TPSS predicts that tetragonal HfO$_2$ (-3% biaxial strain in the (001) plane) has a theoretical E$_g$ of 4.7 eV. In the lab, unstrained HfO2 (phase not stated) shows a band gap of 5.68 eV (approximate value).